Simulation summary

compound, system, theory, remark, result
bare Mo(110), "surface Mo atom (bonded to 10 Mo, and to 2 C of the adsorbate; 0.2 Å above the adsorbate-free surface's top heavy atom) beside intact adsorbed benzotriazole, coverage 0.89 per nm²", r2SCAN ΔSCF on r2SCAN+rVV10 geometries, "its lab check passed, but had no case like this", "core-level Mo 3d5/2 binding energy (from the Fermi level, calibrated to one measured line) 227.84 eV; core-level Mo 3d5/2 binding-energy shift (relative to the substrate's own line) -0.06 eV; initial-state part of the Mo 3d5/2 shift (relative to the substrate's own line) 0.05 eV; final-state (screening) part of the Mo 3d5/2 shift (relative to the substrate's own line) -0.11 eV"
amorphous Al2O3 between Mo(110) electrodes with 6.2 more O per nm², Mo atom (bonded to 2 O at 2.06 to 2.21 Å and 8 Mo at 2.61 to 3.29 Å; in the electrode's outer plane) in a stack, r2SCAN ΔSCF, "atoms' shifts narrowly missed their lab check; one small model of the interface; the stack has a lower, rebuilt form", "core-level Mo 3d5/2 binding energy (from the Fermi level, calibrated to one measured line) 228.33 eV; core-level Mo 3d binding-energy shift (relative to the mean line inside the electrode) 0.26 eV"
OH-terminated α-cristobalite SiO₂(101) bearing 4.9 single Si–OH groups per square nanometer, "Mo atom (in Cl4HMoO; bonded to O and 4 Cl, and to O of the surface) of the adsorbed product of the step O-H* + MoOCl4 → O-MoCl4(OH)*, adsorbed at a surface density of 0.61 × 10¹⁴ per cm²", HSE06 ΔSCF on r2SCAN+rVV10 geometries, "its lab check passed, but had no case like this; its calibration, in a metal, may not carry over; the product may have lower forms; less sure, as electrons probably drifted into a level that the hole pulls down; functionals disagree widely; less sure for a transition metal in a compound", "core-level Mo 3d5/2 binding energy (from the vacuum level of the adsorbate-free surface, calibrated to one measured line) 240.25 eV"
Ir(111)-(2×2) with 0.25 ML of O in fcc sites, "Mo atom (in C5MoO5; bonded to 3 C and 2 O, and to 3 Ir of the surface) of reacted Mo(CO)6 (split into C5MoO5 (on Ir and O) and CO (on Ir)), adsorbed at a surface density of 0.98 × 10¹⁴ per cm²", RPBE ΔSCF on r2SCAN+rVV10 geometries, "its lab check passed, but had no case like this; its calibration, in a metal, may not carry over; other products may be lower; less sure for a transition metal in a compound", "core-level Mo 3d5/2 binding energy (from the Fermi level, calibrated to one measured line) 228.23 eV"
clean a-InGaZnO₄ slab, "Mo atom (in ClMoO2; bonded to 2 O and Cl, and to O of the surface) of reacted MoO2Cl2 (split into ClMoO2 (on Ga and O) and Cl (on Zn)), adsorbed at a surface density of 0.86 × 10¹⁴ per cm²", PBEsol ΔSCF on r2SCAN+rVV10 geometries, "its lab check passed, but had no case like this; one small patch, and a learned potential made the glass; its calibration, in a metal, may not carry over; other products may be lower; less sure, as electrons probably drifted into a level that the hole pulls down; functionals disagree widely; less sure for a transition metal in a compound", "core-level Mo 3d5/2 binding energy (from the vacuum level of the adsorbate-free surface, calibrated to one measured line) 238.20 eV"
monoclinic HfO2(010) between Mo(110) electrodes, Mo atom (bonded to 1 O at 2.16 Å and 8 Mo at 2.61 to 3.13 Å; in the electrode's outer plane) in a stack, r2SCAN ΔSCF, atoms' shifts narrowly missed their lab check; one small model of the interface, "core-level Mo 3d5/2 binding energy (from the Fermi level, calibrated to one measured line) 227.95 eV; core-level Mo 3d binding-energy shift (relative to the mean line inside the electrode) -0.19 eV"
pristine p(2×2)-reconstructed Si(100) with buckled dimers, "Mo atom (in Cl2MoO; bonded to O and 2 Cl, and to Si of the surface) of reacted MoOCl4 (split into Cl2MoO (on Si) and 2 × Cl (on Si)), adsorbed at a surface density of 0.85 × 10¹⁴ per cm²", HSE06 ΔSCF on r2SCAN+rVV10 geometries, "its lab check passed, but had no case like this; its calibration, in a metal, may not carry over; other products may be lower; less sure, as electrons probably drifted into a level that the hole pulls down; less sure for a transition metal in a compound", "core-level Mo 3d5/2 binding energy (from the vacuum level of the adsorbate-free surface, calibrated to one measured line) 234.68 eV"
bare GaAs(110), "Mo atom (in ClMoO2; bonded to 2 O and Cl, and to As of the surface) of the adsorbed product of the step MoO2Cl2 → MoO2Cl* + Cl*, coverage 0.74 per nm²", HSE06 ΔSCF on r2SCAN+rVV10 geometries, "its lab check passed, but had no case like this; its calibration, in a metal, may not carry over; the product may have lower forms; less sure, as electrons probably drifted into a level that the hole pulls down; functionals disagree widely; less sure for a transition metal in a compound", "core-level Mo 3d5/2 binding energy (from the vacuum level of the adsorbate-free surface, calibrated to one measured line) 236.46 eV"